Computed values

SevenNet-l3i5 (machine-learned potential) gives TiHfSr₂O₆ in Pmm2, #25 a volume of 13.4 Å³/atom.
PBEsol gives VTaTi₂Ge₂Si₆ in C2, #5 (-3% axial strain in the [010] direction) a volume of 13.6 Å³/atom.